Simulation summary

orthorhombic Ag2CaMg5 (space group Immm) | r2SCAN | NN Mg–Ag separation 2.75 Å | NN Ca–Ag separation 3.23 Å
triclinic HfMnO6V2 (space group P1) | HSE06 | max abs(m) in Mn atomic spheres 4.16 Bohr magnetons | max abs(m) in V atomic spheres 1.54 Bohr magnetons